Computed values

| Compound | System | Method | Remark | Result |
|---|---|---|---|---|
| reaction MoH2Cp2* → MoH2(cyclo[CCHCHCHCH])(Cp)* + H* on Si-terminated tetragonal MoSi2(112) precovered with 3.6 N(CH3)2 per nm² | simulation cell of 1.65 nm² in the surface plane | rev-vdW-DF2 | - | C-H bond length in the transition state (breaking bond) 1.21 Å; TS imaginary mode frequency with a frozen slab (absolute value) 86 cm⁻¹; net Bader charge of the adsorbate at the transition state 0.11 e; ZPVE correction to the forward barrier height -0.07 eV |
| the reaction Pt(acac)2* + O* → Pt(CH3C(O)CHC(CH2)O)(acac)* + OH* on Pt(111) | acac: acetylacetonate | rev-vdW-DF2 | the barrier may be too low, as DFT didn't follow the whole path | C-H bond length in the transition state (breaking bond) 1.57 Å; transition-state H–O distance for the bond being formed 1.09 Å; TS imaginary mode frequency with a frozen slab (absolute value) 258 cm⁻¹; net Bader charge of the adsorbate at the transition state -0.15 e; ZPVE correction to the forward barrier height -0.12 eV |
| reaction Ni(CH2CHCH2)(Cp)* → Ni(cyclo[CCHCHCHCH])(CH2CHCH2)* + H* on Al/Ni-terminated NiAl(110) precovered with 12.8 Al per nm² | simulation cell of 0.94 nm² in the surface plane | rev-vdW-DF2 | the surface itself rearranges; a lower path, on which other bonds change too, may exist | C-H bond length in the transition state (breaking bond) 1.37 Å; TS imaginary mode frequency with a frozen slab (absolute value) 932 cm⁻¹; ZPVE correction to the forward barrier height -0.17 eV |
| loss of one H atom from adsorbed CHCHCC to the Al/Ru-terminated RuAl(110) surface, leaving CCHCC* and H* | - | rev-vdW-DF2 | - | C-H bond length in the transition state (breaking bond) 1.56 Å; TS imaginary mode frequency with a frozen slab (absolute value) 900 cm⁻¹; net Bader charge of the adsorbate at the transition state -1.83 e; ZPVE correction to the forward barrier height -0.17 eV |